Simulation summary

An ordered monolayer of the thiol C18H38S (R-SH → RS* + ½ H2, R = octadecyl) on bare Re(0001) (4.36 molecules per nm², 2 per cell) was studied in optB88-vdW on rev-vdW-DF2 geometries (remark: not checked against measurements), where its reaction energy per molecule (from the uncoated surface and the gas, negative if favourable) equals -4.05 eV.
Within r²SCAN+rVV10 on rev-vdW-DF2 geometries, an ordered monolayer of C6H6O (R-OH → RO* + ½ H2, R = phenyl) on pristine Au(111) (coverage 3.92 molecules nm⁻², 2 per surface cell) (remark: not checked against measurements; without the herringbone reconstruction) is found to have a reaction energy per molecule (from the uncoated surface and the gas, negative if favourable) of 0.37 eV and a work function of the uncoated surface of 5.30 eV.
Within rev-vdW-DF2, an ordered monolayer of the phosphonic acid C4H11O3P (R-PO(OH)2 → RPO3H* + H*, R = butyl, H* on a surface anion) on adsorbate-free rutile-type GeO2(110) (coverage 2.8 molecules nm⁻², 1 per surface cell) (remark: not checked against measurements; sensitive to the slab's thickness) is found to have a reaction energy per molecule (from the uncoated surface and the gas, negative if favourable) of -3.22 eV and a reaction energy per area (from the uncoated surface and the gas, negative if favourable) of -9.0 eV/nm².
An ordered monolayer of the thiol C12H10S (R-SH → RS* + ½ H2, R = biphenyl-4-yl) on pristine Al(111) (coverage 4.15 molecules nm⁻², 2 per surface cell) was studied in rev-vdW-DF2 (remark: not checked against measurements; a thicker slab binds a little more weakly), where its reaction energy per molecule (from the uncoated surface and the gas, negative if favourable) equals -1.77 eV and its reaction energy per area (from the uncoated surface and the gas, negative if favourable) equals -7.3 eV/nm².
An ordered monolayer of the sulfonic acid C8H18O3S (R-SO3H → RSO3* + H*, R = octyl, H* on a surface anion) on bare MgO(100) (3.79 molecules per nm², 1 per cell) was studied in BEEF-vdW on rev-vdW-DF2 geometries (remark: not checked against measurements), where its reaction energy per molecule (from the uncoated surface and the gas, negative if favourable) equals -1.85 eV.
An ordered monolayer of the phosphonic acid C18H39O3P (R-PO(OH)2 → RPO3H* + ½ H2, R = octadecyl) on bare Nb(110) (5.21 molecules per nm², 2 per cell) was studied in optB88-vdW on rev-vdW-DF2 geometries (remark: not checked against measurements), where its reaction energy per molecule (from the uncoated surface and the gas, negative if favourable) equals -5.25 eV.
Within r²SCAN+rVV10 on rev-vdW-DF2 geometries, an ordered monolayer of the sulfonic acid C12H26O3S (R-SO3H → RSO3* + H*, R = dodecyl, H* on a surface anion) on β-Ga2O3, clean (010) surface (coverage 2.91 molecules nm⁻², 2 per surface cell) (remark: not checked against measurements; the uncoated surface has a lower, rebuilt form) is found to have a reaction energy per molecule (from the uncoated surface and the gas, negative if favourable) of -4.13 eV.
Within r²SCAN+rVV10 on rev-vdW-DF2 geometries, an ordered monolayer of C6H6O (R-OH → RO* + ½ H2, R = phenyl) on pristine Ir(111) (coverage 5.24 molecules nm⁻², 2 per surface cell) (remark: not checked against measurements; a thicker slab probably binds a little more strongly) is found to have a reaction energy per molecule (from the uncoated surface and the gas, negative if favourable) of -0.33 eV.
An ordered monolayer of the thiol C6H5F9S (R-SH → RS* + ½ H2, R = 1H,1H,2H,2H-perfluorohexyl) on pristine Pt(111) (coverage 3.75 molecules nm⁻², 1 per surface cell) was studied in r²SCAN+rVV10 on rev-vdW-DF2 geometries (remark: not checked against measurements), where its reaction energy per molecule (from the uncoated surface and the gas, negative if favourable) equals -2.33 eV and its work function of the uncoated surface equals 5.82 eV.
Within r²SCAN+rVV10 on rev-vdW-DF2 geometries, an ordered monolayer of the amine C4H11N (R-NH2 → RNH2*, R = butyl) on pristine Pd(111) (coverage 5.09 molecules nm⁻², 1 per surface cell) (remark: not checked against measurements; r2SCAN+rVV10's magnetism here may be an artefact) is found to have a reaction energy per molecule (from the uncoated surface and the gas, negative if favourable) of -1.22 eV and a work function of the uncoated surface of 5.34 eV.
An ordered monolayer of the thiol C6H6S (R-SH → RS* + H*, R = phenyl, H* on a surface anion) on bare tetragonal SrTiO3(001), TiO2-ended (2.2 molecules per nm², 2 per cell) was studied in optB88-vdW on rev-vdW-DF2 geometries (remark: not checked against measurements), where its reaction energy per molecule (from the uncoated surface and the gas, negative if favourable) equals -1.86 eV.
An ordered monolayer of the thiol C6H6S (R-SH → RS* + ½ H2, R = phenyl) on bare Cu(110) (3.19 molecules per nm², 2 per cell) was studied in optB88-vdW on rev-vdW-DF2 geometries (remark: not checked against measurements; without the metal adatoms that real thiolates bind; a thicker slab binds a little more weakly; a ring has leant over, and binds through its carbons), where its reaction energy per molecule (from the uncoated surface and the gas, negative if favourable) equals -2.00 eV.
Within optB88-vdW on rev-vdW-DF2 geometries, an ordered monolayer of the sulfonic acid C10H5F17O3S (R-SO3H → RSO3* + ½ H2, R = 1H,1H,2H,2H-perfluorodecyl) on pristine Ag(111) (coverage 2.78 molecules nm⁻², 1 per surface cell) (remark: not checked against measurements) is found to have a reaction energy per molecule (from the uncoated surface and the gas, negative if favourable) of -2.09 eV.
Within rev-vdW-DF2, an ordered monolayer of the alcohol C4H10O (R-OH → RO* + H*, R = butyl, H* on a surface anion) on bare wurtzite ZnO(10-10) (3.98 molecules per nm², 2 per cell) (remark: not checked against measurements; protons moved, so the layer isn't quite the equation's product) is found to have a reaction energy per molecule (from the uncoated surface and the gas, negative if favourable) of -1.64 eV and a reaction energy per area (from the uncoated surface and the gas, negative if favourable) of -6.5 eV/nm².
An ordered monolayer of the thiol C6H6S (R-SH → RS* + ½ H2, R = phenyl) on bare tetragonal W2N(001), of the β-Mo2N type (coverage 3.64 molecules nm⁻², 2 per surface cell) was studied in BEEF-vdW on rev-vdW-DF2 geometries (remark: not checked against measurements; the uncoated surface has a lower, rebuilt form; a ring has leant over, and binds through its carbons), where its reaction energy per molecule (from the uncoated surface and the gas, negative if favourable) equals -1.97 eV.
Within BEEF-vdW on rev-vdW-DF2 geometries, an ordered monolayer of the amine C6H7N (R-NH2 → RNH2*, R = phenyl) on uncoated AlN(10-10) substrate (coverage 2.59 molecules nm⁻², 2 per surface cell) (remark: not checked against measurements; protons moved, so the layer isn't quite the equation's product) is found to have a reaction energy per molecule (from the uncoated surface and the gas, negative if favourable) of -2.68 eV.
An ordered monolayer of the thiol C11H25NS (R-SH → RS* + ½ H2, R = 11-aminoundecyl) on uncoated RuAl(110) substrate (coverage 3.99 molecules nm⁻², 1 per surface cell) was studied in BEEF-vdW on rev-vdW-DF2 geometries (remark: not checked against measurements; r2SCAN+rVV10's magnetism here may be an artefact), where its reaction energy per molecule (from the uncoated surface and the gas, negative if favourable) equals -2.55 eV and its work function of the uncoated surface equals 4.91 eV.
An ordered monolayer of the phosphonic acid C18H39O3P (R-PO(OH)2 → RPO3* + H2, R = octadecyl) on pristine Ru(0001) (coverage 3.17 molecules nm⁻², 1 per surface cell) was studied in BEEF-vdW on rev-vdW-DF2 geometries (remark: not checked against measurements), where its reaction energy per molecule (from the uncoated surface and the gas, negative if favourable) equals -2.47 eV and its work function of the uncoated surface equals 5.23 eV.
Within optB88-vdW on rev-vdW-DF2 geometries, an ordered monolayer of the thiol C10H5F17S (R-SH → RS* + ½ H2, R = 1H,1H,2H,2H-perfluorodecyl) on bare CoSi2(111), ending in a Si-Co-Si trilayer (coverage 3.28 molecules nm⁻², 2 per surface cell) (remark: not checked against measurements) is found to have a reaction energy per molecule (from the uncoated surface and the gas, negative if favourable) of -2.37 eV.
Within optB88-vdW on rev-vdW-DF2 geometries, an ordered monolayer of the sulfonic acid C12H26O3S (R-SO3H → RSO3* + H*, R = dodecyl, H* on a surface anion) on bare m-ZrO2(001) surface (coverage 2.48 molecules nm⁻², 2 per surface cell) (remark: not checked against measurements; the surface may rebuild to a lower form; includes a rearrangement of the surface) is found to have a reaction energy per molecule (from the uncoated surface and the gas, negative if favourable) of -4.11 eV.
An ordered monolayer of the phosphonic acid C6H2F5O3P (R-PO(OH)2 → RPO3H* + ½ H2, R = pentafluorophenyl) on uncoated TiN(100) substrate (coverage 2.8 molecules nm⁻², 1 per surface cell) was studied in r²SCAN+rVV10 on rev-vdW-DF2 geometries (remark: not checked against measurements), where its reaction energy per molecule (from the uncoated surface and the gas, negative if favourable) equals -3.48 eV and its work function of the uncoated surface equals 2.80 eV.
An ordered monolayer of the thiol C8H18S (R-SH → RS* + ½ H2, R = octyl) on bare WC(0001), ending in W (coverage 4.55 molecules nm⁻², 1 per surface cell) was studied in r²SCAN+rVV10 on rev-vdW-DF2 geometries (remark: not checked against measurements), where its reaction energy per molecule (from the uncoated surface and the gas, negative if favourable) equals -3.23 eV and its work function of the uncoated surface equals 5.15 eV.
An ordered monolayer of the phosphonic acid C6H6F9O3P (R-PO(OH)2 → RPO3H* + H*, R = 1H,1H,2H,2H-perfluorohexyl, H* on a surface anion) on bare anatase TiO2(101) slab (coverage 2.58 molecules nm⁻², 1 per surface cell) was studied in r²SCAN+rVV10 on rev-vdW-DF2 geometries (remark: not checked against measurements), where its reaction energy per molecule (from the uncoated surface and the gas, negative if favourable) equals -3.03 eV.
Within rev-vdW-DF2, an ordered monolayer of the phosphonic acid C11H23O3P (R-PO(OH)2 → RPO3H* + ½ H2, R = undec-10-enyl) on pristine Ta(110) (coverage 5.21 molecules nm⁻², 2 per surface cell) (remark: not checked against measurements) is found to have a reaction energy per molecule (from the uncoated surface and the gas, negative if favourable) of -3.63 eV, a reaction energy per area (from the uncoated surface and the gas, negative if favourable) of -19.0 eV/nm² and a work function of the uncoated surface of 5.02 eV.
An ordered monolayer of the alkene C12H7F17 (Si-H* + R-CH=CH2 → Si-CH2CH2R*, R = 1H,1H,2H,2H-perfluorodecyl) on (110)-oriented silicon passivated with one hydrogen atom on each topmost atom (coverage 2.39 molecules nm⁻², 1 per surface cell) was studied in r²SCAN+rVV10 on rev-vdW-DF2 geometries (remark: not checked against measurements), where its reaction energy per molecule (from the uncoated surface and the gas, negative if favourable) equals -2.23 eV.
Within optB88-vdW on rev-vdW-DF2 geometries, an ordered monolayer of the thiol C18H38S (R-SH → RS* + ½ H2, R = octadecyl) on pristine Co(0001) (coverage 4.76 molecules nm⁻², 1 per surface cell) (remark: not checked against measurements) is found to have a reaction energy per molecule (from the uncoated surface and the gas, negative if favourable) of -3.71 eV.
Within r²SCAN+rVV10 on rev-vdW-DF2 geometries, an ordered monolayer of the phosphonic acid C18H39O3P (R-PO(OH)2 → RPO3* + H2, R = octadecyl) on bare NiAl(110) (4.33 molecules per nm², 1 per cell) (remark: not checked against measurements) is found to have a reaction energy per molecule (from the uncoated surface and the gas, negative if favourable) of -3.66 eV and a work function of the uncoated surface of 4.90 eV.
Within r²SCAN+rVV10 on rev-vdW-DF2 geometries, an ordered monolayer of the silanetriol C6H7F9O3Si (O-H* + R-Si(OH)3 → O-Si(OH)2R* + H2O, R = 1H,1H,2H,2H-perfluorohexyl) on β-Si3N4(0001) with 6.0 OH and 6.0 NH per nm² (2 molecules per nm², 1 per cell) (remark: not checked against measurements; the silanes aren't cross-linked; the uncoated surface has a lower, rebuilt form) is found to have a reaction energy per molecule (from the uncoated surface and the gas, negative if favourable) of -1.19 eV.
Within r²SCAN+rVV10 on rev-vdW-DF2 geometries, an ordered monolayer of the thiol C6H6S (R-SH → RS* + H*, R = phenyl, H* on a surface anion) on adsorbate-free rutile-type SnO2(110) (coverage 2.33 molecules nm⁻², 1 per surface cell) (remark: not checked against measurements; sensitive to the slab's thickness) is found to have a reaction energy per molecule (from the uncoated surface and the gas, negative if favourable) of -2.55 eV.
Within BEEF-vdW on rev-vdW-DF2 geometries, an ordered monolayer of the thiol C12H26S (R-SH → RS* + ½ H2, R = dodecyl) on pristine Ni(111) (coverage 3.85 molecules nm⁻², 1 per surface cell) (remark: not checked against measurements) is found to have a reaction energy per molecule (from the uncoated surface and the gas, negative if favourable) of -1.94 eV and a work function of the uncoated surface of 5.28 eV.
Within r²SCAN+rVV10 on rev-vdW-DF2 geometries, an ordered monolayer of the thiol C6H6S (R-SH → RS* + ½ H2, R = phenyl) on pristine Rh(111) (coverage 4.02 molecules nm⁻², 2 per surface cell) (remark: not checked against measurements; a ring has leant over, and binds through its carbons) is found to have a reaction energy per molecule (from the uncoated surface and the gas, negative if favourable) of -2.43 eV.
Within r²SCAN+rVV10 on rev-vdW-DF2 geometries, an ordered monolayer of the amine C12H27N (R-NH2 → RNH2*, R = dodecyl) on uncoated TiC(100) substrate (coverage 3.57 molecules nm⁻², 1 per surface cell) (remark: not checked against measurements) is found to have a reaction energy per molecule (from the uncoated surface and the gas, negative if favourable) of -1.93 eV and a work function of the uncoated surface of 4.56 eV.